Formula; Case; Theory; Remark; Energy relative to the preferred form with site symmetry -6m2 [eV]; Average Fe nearest-neighbor distance [Å]; Displacement of the Fe atom from its ideal lattice site [Å]; net magnetisation per impurity atom [μ_B]
2H-WS2 (P63/mmc) with Fe on 4.17% of the W sites (7.7×10²⁰ cm⁻³); bulk layered crystal, periodic array of neutral dopants, at the undoped r2SCAN+rVV10 lattice, third-lowest competing form, site symmetry -6m2; r2SCAN+rVV10; not checked against measurements; 0.270; 2.309; 0.00; 2